| crystal | space group | system | theory | remark | net spin moment [μ_B/atom] |
|---|---|---|---|---|---|
| trigonal FeTe2 | No. 164 | - | LDA | not the ground state | 0.37 |
| orthorhombic NbS8VW2 | No. 25 | - | PBE+D3(BJ) | - | 0.02 |
| monoclinic Ag3CoNi2 | No. 8 | cell parameters taken from CoNi2Cu3 | vdW-DF-C09 | - | 0.32 |
| orthorhombic Fe3HgNi4 | No. 47 | - | WC | - | 1.28 |
| monoclinic HfO4V | No. 7 | cell parameters taken from HfWO4 | PBE | - | 0.17 |
| Y4FeGa12 | Im-3m | - | PBE | - | 0.08 |
| trigonal PtSSe3V | No. 156 | - | LDA | - | 0.20 |
| tetragonal AsMnNa | No. 129 | - | HSE06 | - | 0.00 |
| orthorhombic Mn2O4Sr | No. 62 | - | r²SCAN | - | 1.14 |
| monoclinic NiO4W | - | +2% axial strain in the [100] direction | BLYP | not the ground state | 0.33 |
| K2AgMnF6 | Fm-3m | - | r²SCAN | - | 0.40 |
| orthorhombic BaFe2I2P2 | No. 71 | (110)-layered antiferromagnetic order | PBE | - | 0.00 |